Computed values

Calculations on the reaction La* + 3 Cl* + HBr(g) → La vacancy + LaCl2Br(g) + HCl(g) at a top La atom (originally bonded to 8 Cl) on LaCl3(10-10) (1.96 nm² cell) with ωB97M-V//r²SCAN+rVV10 (remark: r2SCAN+rVV10 missed its lab check on which materials etch) yield an energy change of the overall reaction per etched atom of 5.38 eV. With rev-vdW-DF2//r²SCAN+rVV10, we obtain for the etch reaction CdF2(s) + 2 NH3(g) → CdF2(NH3)2(g) of CdF2 (bulk) (Fm-3m) (remark: only r2SCAN+rVV10 has a lab check's verdict) an energy change of the overall reaction per etched atom of 1.16 eV. Calculations on the etch reaction 1/2 Y2O3(s) + 3 HCl(g) + en(g) → YCl3(en)(g) + 1.5 H2O(g) (en = ethylenediamine) of bulk Y2O3 (Ia-3) with r²SCAN+rVV10 yield an energy change of the overall reaction per etched atom of -1.24 eV. With r²SCAN+rVV10, we obtain for the reaction Sn* + 4 F* + 4 CF3COOH(g) → Sn vacancy + Sn(CF3COO)4(g) + 4 HF(g) at a top Sn atom (originally bonded to 5 O and 1 F) on fluorinated rutile SnO2(110) surface with F coverage of 9.3 nm⁻² (cell area 1.29 nm²) (remark: this method missed its lab check on which materials etch; sensitive to the slab's thickness) an energy change of the overall reaction per etched atom of 5.61 eV. With rev-vdW-DF2//r²SCAN+rVV10, we obtain for the reaction Al* + 3 F* + HNMe2(g) → Al vacancy + AlF2(NMe2)(g) + HF(g) at a top Al atom (originally bonded to 6 F) on α-AlF3(01-12) at its sixfold-coordinated site (cell area 1.92 nm²) (remark: r2SCAN+rVV10 missed its lab check on which materials etch) an energy change of the overall reaction per etched atom of 5.66 eV. Calculations on the reaction Hf* + 4 F* + iPrOH(g) → Hf vacancy + HfF3(OiPr)(g) + HF(g) at a top Hf atom (originally bonded to 6 F; already out on the surface, 6.3 Å from its lattice site) on F-terminated m-HfO2(-111) (18.3 F nm⁻²) (rebuilt surface geometry, in-plane cell area 1.31 nm²) with ωB97M-V//r²SCAN+rVV10 (remark: r2SCAN+rVV10 missed its lab check on which materials etch; the surface has many rebuilt forms, and lower ones may exist; the surface is metastable, as it has a lower form) yield an energy change of the overall reaction per etched atom of 2.89 eV. With ωB97M-V//r²SCAN+rVV10, we obtain for the reaction Sn* + 4 F* + 2 THF(g) → Sn vacancy + SnF4(THF)2(g) at a top Sn atom (originally bonded to 6 F) on (001) facet of SnF4 (cell area 1.65 nm²) (remark: not checked against measurements) an energy change of the overall reaction per etched atom of 2.15 eV. Calculations on the reaction Zr* + 4 F* + 4 SiI4(g) → Zr vacancy + ZrI4(g) + 4 SiFI3(g) at a top Zr atom (originally bonded to 6 F) on ZrF4 in amorphous form (cell area 1.39 nm²) with r²SCAN+rVV10 (remark: this method missed its lab check on which materials etch; one site of one small amorphous model) yield an energy change of the overall reaction per etched atom of 1.83 eV. With rev-vdW-DF2//r²SCAN+rVV10, we obtain for the reaction Hf* + 4 F* + 3 Hhfac(g) → Hf vacancy + HfF(hfac)3(g) + 3 HF(g) at a top Hf atom (originally bonded to 6 F) on (-111) facet of HfF4 (cell area 1.78 nm²) (remark: r2SCAN+rVV10 missed its lab check on which materials etch) an energy change of the overall reaction per etched atom of 2.09 eV. With r²SCAN+rVV10, we obtain for the reaction Co* + 2 HCl(g) + pyridine(g) → Co vacancy holding 2 H + CoCl2(py)(g) (py = pyridine) at a top Co atom (originally bonded to 5 O) on pristine CoO(100) surface (cell area 1.42 nm²) (remark: not checked against measurements; a structure isn't fully relaxed) an energy change of the overall reaction per etched atom of -1.33 eV. Calculations on the reaction Ga* + 3 F* + 2 SiBr4(g) → Ga vacancy + GaFBr2(g) + 2 SiFBr3(g) at a top Ga atom (originally bonded to 6 F) on GaF3(01-12) at its sixfold site (2.01 nm² cell) with r²SCAN+rVV10 (remark: this method missed its lab check on which materials etch) yield an energy change of the overall reaction per etched atom of 2.48 eV. With RPBE//r²SCAN+rVV10, we obtain for the reaction Al* + 3 F* + 2 H2O(g) → Al vacancy + AlF(OH)2(g) + 2 HF(g) at a top Al atom (originally bonded to 3 F and 3 O) on fluorinated α-Al2O3 (0001) surface with an F coverage of 10.2 nm⁻² (rebuilt surface geometry, in-plane cell area 1.37 nm²) (remark: r2SCAN+rVV10 missed its lab check on which materials etch; the surface has many rebuilt forms, and lower ones may exist) an energy change of the overall reaction per etched atom of 3.73 eV.